Calculated properties

| crystal | space group | case | functional | remark | result |
|---|---|---|---|---|---|
| Ni3Fe8Mn | No. 47 | - | HSE03 | - | near-Fermi-level density of states (DOS, window half-width ≈ 0.4 eV) 0.296 states/eV per atom; spin polarisation near the Fermi level -16.17 %; maximum local spin moment 4.009 μ_B |
| InMn4Zr | No. 216 | parallel spin alignment | HSEsol | - | magnetic moment 2.2 μB/atom |
| Hf2Mn3Fe | R-3m | - | PET-OMat-S (machine-learned potential) | - | V/N 14 A^3/atom |
| GaSiP | R3m | - | PET-OMat-S (machine-learned potential) | - | heat of formation -0.3 eV/atom |
| delta-Al3Ni2 | P-3m1 | - | PBEsol+DMFT | - | long-time d-shell moment in the paramagnet (maximum over sites) 0.031 μ_B; largest unscreened (instantaneous) d-shell local moment 0.937 μ_B; quasiparticle mass renormalization 1.101 |
| Pt4Fe2MoCu | No. 123 | (001) in-plane biaxial strain of +1.5%, no out-of-plane cell relaxation | vdW-DF-cx | - | magnetic moment 0.9 μB/atom |
| Al4NiCoRu2 | No. 99 | - | rVV10 | - | near-Fermi-level density of states (DOS, window half-width ≈ 0.2 eV) 0.585 states/eV per atom |
| ULi6O6 | No. 166 | ε_biax = +1% in the (0001) plane | TASK | - | theoretical band gap Eg 2.6 eV |
| Pt7Ta6 | No. 166 | - | r²SCAN | - | C33 466.3 GPa; C44 31.35 GPa; VRH Poisson's ratio 0.363; polycrystalline P-wave velocity 4.414 km s⁻¹; transverse sound velocity vt of the polycrystalline aggregate 2.046 km s⁻¹; elastic Debye temperature θD 269.2 K |
| TiLi2K2Se4 | No. 21 | - | HSE06 | - | theoretical band gap Eg 2.8 eV |
| C8H6CrSe4 | P-1 | - | r²SCAN+rVV10 | - | mass density 2.585 g/cm³; mean nearest-neighbour (NN) spacing 1.380 Å; length of lattice vector a 7.158 Å; unit-cell edge length b 7.541 Å; unit-cell edge length c 12.15 Å; average first-shell bond length around the Se site 1.697 Å |
| SnIrMnTi | No. 216 | - | r²SCAN | - | mh* (harmonic average over directions) 0.360 m0; GH 111.7 GPa; Hill-averaged Young's modulus 285.9 GPa; C11 349.8 GPa; C12 150.7 GPa |
| NiV4 | No. 69 | - | SOGGA | - | V/N 12 A^3/atom |
| WSBr4 | No. 2 | in the unit cell of WSCl4 | HSE06+D3(BJ) | - | theoretical smallest direct gap 2.077 eV; mh* (harmonic average over directions) 1.138 m0; median optical transition energy E_med 4.503 eV |
| GaSc | No. 62 | - | r²SCAN | - | heat of formation -0.7 eV/atom |
| C13H10N4O5 | No. 5 | - | LDA | doubtful: it includes the strain energy of another functional's geometry | heat of formation -0.3 eV/atom |
| VZnO3 | No. 15 | FM ordering | r²SCAN | - | V/N 11 A^3/atom |
| CsPbCO3H | P-6m2 | at 1.5 GPa | GLLB-SC | - | mh* (harmonic average over directions) 0.279 m0 |
| NiPt12Re3 | No. 123 | - | HSE06 | doubtful | V/N 15 A^3/atom |
| Al2Rh2Y | No. 139 | in the unit cell of YCo2Al2 | HSE06 | - | near-Fermi-level density of states (DOS, window half-width ≈ 0.2 eV) 0.445 states/eV per atom; GH 28.60 GPa; Hill-averaged Young's modulus 82.08 GPa; C11 247.4 GPa; C12 166.2 GPa; C13 206.9 GPa |
| PtTiSe4 | No. 10 | under 1.5 GPa | r²SCAN+D3(BJ) | - | V/N 21 A^3/atom |
| GeSiCSn | No. 24 | uniaxial ε_[010] = +2%, ε⊥ = 0 | GW (G₀W₀@r²SCAN) | - | theoretical band gap Eg 0.9 eV |
| Ni3Eu2 | No. 164 | - | GGA-PBEsol | - | mass density 7.390 g/cm³; mean nearest-neighbour (NN) spacing 2.476 Å; length of lattice vector a 4.003 Å; unit-cell edge length c 7.773 Å; average first-shell bond length around the Eu site 2.667 Å |
| ordered ScAs0.5Sb0.5 | No. 74 | - | r²SCAN | - | mass density 5.164 g/cm³; mean nearest-neighbour (NN) spacing 2.806 Å; length of lattice vector a 8.029 Å; unit-cell edge length b 11.38 Å; unit-cell edge length c 8.069 Å |